Calculated properties

Calculations on gaseous MoO(OSi(OSiH3)3)(NH2)Br2 with ωB97X-D3(BJ) yield a dipole moment of 3.73 D. With rev-vdW-DF2, we obtain for gaseous In2(C8H15N2)2(Me)4 (C8H15N2 has SMILES CC(C)(C)N=C1CCC[N-]1) (from the crystal with space group P21/c, 4 formula units per primitive cell, hypothetical packing copied from the Al analogue) a dipole moment of 2.69 D, a mean In-N bond length of 2.241 Å and a mean In-C bond length of 2.186 Å. With rev-vdW-DF2, we obtain for gaseous In(C8H18PS2)3 (C8H18PS2 has SMILES CC(C)CP(=S)([S-])CC(C)C) (from the R-3 crystal, 2 f.u. per primitive cell) a dipole moment of 0.75 D, a lowest harmonic wavenumber of 21 cm-1 and a mean In-S bond length of 2.650 Å. Calculations on gaseous RhH(hfac)(CH3)(CO) (hfac: hexafluoroacetylacetonate) with ωB97X-D3(BJ) (remark: a species has a lower, rearranged form) yield a dipole moment of 1.79 D.